HSE06 hybrid DFT gives the (001) surface of SrIrIn2 [Cmcm] (4.0 Å film) a density of states within about 0.2 eV of the Fermi level of 0.548 states/eV per atom.
r2SCAN meta-GGA gives a (11-20) film of W2Al (about 13 Å thick ({110} on the underlying cubic axes)) a density of states within about 0.2 eV of the Fermi level of 0.600 states/eV per atom.
r2SCAN meta-GGA predicts that the (001) TaGe surface [#198] (thickness t = 12.7 Å) has a density of states within about 0.2 eV of the Fermi level of 0.385 states/eV per atom.
AM05 gives the (101) Hf₂Cu₂Ga surface [#127] (thickness t = 13.2 Å) a density of states within about 0.2 eV of the Fermi level of 0.689 states/eV per atom.
HSE03+SOC gives the (100) ZrNi₂Cu surface [#139] (thickness t = 7.6 Å) a density of states within about 0.2 eV of the Fermi level of 0.724 states/eV per atom.
r2SCAN-L predicts that CoSn₄ [#68] has a density of states within about 0.2 eV of the Fermi level of 0.399 states/eV per atom.
r2SCAN meta-GGA predicts that the (001) Fe₅Ni₆Ge surface [#71] (thickness t = 10.5 Å) has a density of states within about 0.2 eV of the Fermi level of 0.612 states/eV per atom, a spin polarisation near the Fermi level of -54.56 % and a largest spin moment on one atom of 3.293 μB.
r2SCAN meta-GGA predicts that the (111) Mg₂Sc₆O surface [#225] (thickness t = 5.2 Å) has a density of states within about 0.2 eV of the Fermi level of 1.622 states/eV per atom.
WC gives a film with its surfaces parallel to the (11-20) planes of LaAuAs (~9 Å thick, indexed on the ordered crystal's axes, outermost Au replaced by Ni) a density of states within about 0.2 eV of the Fermi level of 0.501 states/eV per atom.
DFT-LDA predicts that NpTe [Fm-3m] has a density of states within about 0.2 eV of the Fermi level of 4.513 states/eV per atom, a mean Fermi velocity of 0.768 10⁵ m/s, a spin polarisation near the Fermi level of 89.10 % and a largest spin moment on one atom of 3.812 μB.
EV93 predicts that the (010) Sc₆SiS₅ surface [#12] (thickness t = 11.0 Å) has a density of states within about 0.2 eV of the Fermi level of 0.571 states/eV per atom.
r2SCAN meta-GGA gives the (001) surface of TiMoSi4 [C2/m] (7.1 Å film) a density of states within about 0.2 eV of the Fermi level of 0.537 states/eV per atom.
r2SCAN+SOC gives the (001) BaPt₄Si₄ surface [#87] (thickness t = 6.9 Å) a density of states within about 0.2 eV of the Fermi level of 0.420 states/eV per atom.
GGA-PBEsol gives Nb3Al2 [P4/mbm] a density of states within about 0.2 eV of the Fermi level of 0.403 states/eV per atom, a shear modulus (Hill average) of 101.7 GPa, a Young's modulus (Hill average) of 253.5 GPa, an elastic constant C11 of 283.1 GPa, an elastic constant C12 of 116.5 GPa and an elastic constant C13 of 110.0 GPa.
r2SCAN meta-GGA gives the (11-20) WMoCrC₃ surface [#156] (thickness t = 8.5 Å) a density of states within about 0.2 eV of the Fermi level of 0.482 states/eV per atom.
r2SCAN meta-GGA predicts that the (001) surface of NbMo2 [I4/mmm] (9.5 Å film) has a density of states within about 0.2 eV of the Fermi level of 1.575 states/eV per atom.